Calculated properties

bare (0001) face of beta-Si3N4, N atom (bonded to 2 C and Zr, and to Si of the surface; one of 3 alike) of intact adsorbed Zr(NEtMe)4, adsorbed at an areal density of 0.67/nm² | HSE06 ΔSCF on r2SCAN+rVV10 geometries (remark: its lab check passed, but had no case like this; the surface is metastable, as it has a lower form; partly dissociated, with a bond stretched by over 18%) | binding energy E_b of the nitrogen 1s level with respect to the vacuum level of the surface without adsorbates (calibrated to one measured line): 404.58 eV | N 1s binding energy shift relative to the substrate peak: 1.92 eV
fluorinated wurtzite ZnO(10-10) with 11.9 F per nm², N atom (bonded to 2 H and C, and to Zn of the surface; donating an H bond to F) of intact adsorbed aniline, adsorbed at an areal density of 0.75/nm² | HSE06 ΔSCF on r2SCAN+rVV10 geometries (remark: its lab check passed, but had no case like this; the surface is metastable, as it has a lower form; a bond of the surface opens) | binding energy E_b of the nitrogen 1s level with respect to the vacuum level of the surface without adsorbates (calibrated to one measured line): 407.26 eV
bare monoclinic ZrO2(-111), N atom (bonded to 2 C and Ta, and to Zr of the surface; one of 2 alike) of intact adsorbed Ta(NMe2)5, coverage 0.75 per nm² | HSE06 ΔSCF on r2SCAN+rVV10 geometries (remark: its lab check passed, but had no case like this; partly dissociated, with a bond stretched by over 18%) | binding energy E_b of the nitrogen 1s level with respect to the vacuum level of the surface without adsorbates (calibrated to one measured line): 402.73 eV
orthorhombic Hf0.5Zr0.5O2 capacitor with TiN(111) electrodes and an excess of 5.6 oxygen atoms per nm², N atom (bonded to 6 Ti at 2.13 to 2.14 Å; 3.0 Å from the defect's centre; 3.5 Å into the electrode from the electrode's outer plane that the polarization points away from) at an N vacancy (1.1 Å into the electrode from the electrode's outer plane that the polarization points towards) in a stack | r2SCAN ΔSCF (remark: atoms' shifts narrowly missed their lab check; one small model of the interface; the oxide has a head-to-head domain wall) | N 1s CEBE (zero at E_F, scale calibrated to one measured line): 397.09 eV | N 1s core-level shift relative to the mean binding energy inside the defect-free electrode: 0.11 eV
amorphous InGaZnO4 surface at a coverage of 6.9 OH per nm², N atom (in C12H29N3Ta; bonded to C and Ta) of the adsorbed product of the step O-H* + Ta(NtBu)(NEt2)3 → O-Ta(NtBu)(NEt2)2* + HNEt2, adsorbed at an areal density of 0.86/nm² | r2SCAN ΔSCF on r2SCAN+rVV10 geometries (remark: its lab check passed, but had no case like this; one small patch, and a learned potential made the glass; the surface is metastable, as it has a lower form; the product may have lower forms) | binding energy E_b of the nitrogen 1s level with respect to the vacuum level of the surface without adsorbates (calibrated to one measured line): 401.05 eV
distorted cubic TaN(100) without adsorbates, surface N atom (bonded to 4 Ta, and to Si of the adsorbate; 0.2 Å above the adsorbate-free surface's top heavy atom) beside intact adsorbed SiH(NMe2)3, adsorbed at an areal density of 0.65/nm² | RPBE ΔSCF on r2SCAN+rVV10 geometries (remark: its lab check passed, but had no case like this; the thin slab distorts; the surface is metastable, as it has a lower form; the slab is probably too thin, so it may be 0.4 eV off) | BE(N 1s) relative to the Fermi edge with single-line experimental calibration: 398.10 eV | N 1s binding energy shift relative to the substrate peak: -0.35 eV
α-cristobalite SiO2(101) surface with 4.9 single silanol groups per nm², N atom (in C6H18N3O3Zr; bonded to 2 C and Zr; one of 3 alike) of the adsorbed product of the step O-Zr(NMe2)3* + O3 → O-Zr(NMe2)2(NMeCH2-OOOH)* (earlier: Zr(NMe2)4 binds at O-H and loses NMe2 as HNMe2), adsorbed at an areal density of 0.61/nm² | PBEsol ΔSCF on r2SCAN+rVV10 geometries (remark: its lab check passed, but had no case like this; the product may have lower forms) | binding energy E_b of the nitrogen 1s level with respect to the vacuum level of the surface without adsorbates (calibrated to one measured line): 403.49 eV
hydroxyl-covered (0001) face of alpha-Al2O3 bearing 15.3 bridged OH groups per square nanometre, N atom (in C12H29N3Ta; bonded to 2 C and Ta; one of 2 alike) of the adsorbed product of the step O-H* + Ta(NtBu)(NEt2)3 → O-Ta(NtBu)(NEt2)2* + HNEt2, adsorbed at an areal density of 0.73/nm² | HSE06 ΔSCF on r2SCAN+rVV10 geometries (remark: its lab check passed, but had no case like this; the product may have lower forms) | binding energy E_b of the nitrogen 1s level with respect to the vacuum level of the surface without adsorbates (calibrated to one measured line): 401.42 eV
bare (010) surface of NiSi (space group Pnma, b < a and b < c), N atom (bonded to 2 C and Si, and to Si of the surface) of intact adsorbed SiH3(NMe2), adsorbed at an areal density of 0.89/nm² | r2SCAN ΔSCF on r2SCAN+rVV10 geometries (remark: its lab check passed, but had no case like this; the thin slab distorts; the surface is metastable, as it has a lower form) | BE(N 1s) relative to the Fermi edge with single-line experimental calibration: 400.09 eV
In2O3(111) (bixbyite, clean surface), N atom (bonded to 2 C and Si, and to In of the surface; one of 2 alike) of intact adsorbed SiMe2(NMe2)2, adsorbed at an areal density of 0.56/nm² | HSE06 ΔSCF on r2SCAN+rVV10 geometries (remark: its lab check passed, but had no case like this) | binding energy E_b of the nitrogen 1s level with respect to the vacuum level of the surface without adsorbates (calibrated to one measured line): 404.93 eV
HfO2(-111) (monoclinic, hydroxylated, 2.3 terminal OH + 2.3 bridging OH + 2.3 H2O per nm²), N atom (in C4H13N2Si; bonded to 2 C and Si, and to Hf of the surface) of the adsorbed product of the step O-H* + SiH(NMe2)3 → O-SiH(NMe2)2* + HNMe2, adsorbed at an areal density of 0.76/nm² | PBEsol ΔSCF on r2SCAN+rVV10 geometries (remark: its lab check passed, but had no case like this; the product may have lower forms) | binding energy E_b of the nitrogen 1s level with respect to the vacuum level of the surface without adsorbates (calibrated to one measured line): 403.76 eV
bare Ni(111), N atom (in H3N2; bonded to 2 H and N, and to Ni of the surface) of the adsorbed product of the step N2H4 → NHNH2* + H* (N2H4 dissociates at a bond to H), coverage 1.20 per nm² | RPBE ΔSCF on r2SCAN+rVV10 geometries (remark: the product may have lower forms) | BE(N 1s) relative to the Fermi edge with single-line experimental calibration: 400.32 eV